Computed values

clean TiN(100) vs. amorphous Si3N4 (4.3 NH2/nm², 4.3 NH/nm²), initial uptake of (2,4-dimethylpentadienyl)(ethylcyclopentadienyl)ruthenium after the inhibitor acetic acid (100 Pa; a layer with a one-molecule gap in each cell wherever it stays), precursor pressure of 10 Pa by transition-state theory on optB88-vdW//r2SCAN+rVV10 (no better than guessing on published processes) (remark: r2SCAN+rVV10 missed its lab check on sticking probabilities; first steps on ideal surfaces, not a film's selectivity; one patch of a glass that a learned potential made; the limits are for a further step that takes 1 s or no time; the slab has a lower form; this approach missed its lab check on selectivity; uptake on Si3N4 is rough; uptake on TiN(100) is rough) => lower limit of log10 of the uptake rate on TiN(100) over that on Si3N4 (150 °C) -0.6, upper limit of log10 of the uptake rate on TiN(100) over that on Si3N4 (150 °C) 26.3